tetragonal ordered Zr0.75Ti0.25Rh in P4/mmm, no. 123 by TM => density of states N(E) averaged over approximately E_F ± 0.2 eV 1.088 states/eV per atom
(110) monoclinic Ba3Au4Cu2 surface in C2/m, no. 12, 8.5 Å film by SOGGA => density of states N(E) averaged over approximately E_F ± 0.2 eV 0.398 states/eV per atom
(100) orthorhombic Cu2AlTeSe2 surface in Cmc2_1, no. 36, 5.9 Å film by r2SCAN => density of states N(E) averaged over approximately E_F ± 0.2 eV 0.843 states/eV per atom
hexagonal HfAgZn in P-62m, no. 189 by HSE12s => density of states N(E) averaged over approximately E_F ± 0.2 eV 0.428 states/eV per atom